Calculated properties

MACE-MPA-0 (machine-learned potential) gives a two-dimensional crystal of PtSSe (P2₁/m) (1-layer) (remark: doubtful: it includes the strain energy of another functional's geometry) a ΔE_f of -0.33 eV/atom.